Computed values

crystal	space group	functional	remark	highest optical phonon frequency at Γ [cm^-1]
Ca2Ag	I4/mmm	DFT-PBEsol	without LO-TO splitting	176
MoCoGe	Pnma	DFT-PBEsol	without LO-TO splitting	330
FePd6Au5	Cmmm	SevenNet-0 (machine-learned potential)	without LO-TO splitting	155
BaCoTaO5	C2/c	MACE-MPA-0 (machine-learned potential)	without LO-TO splitting	856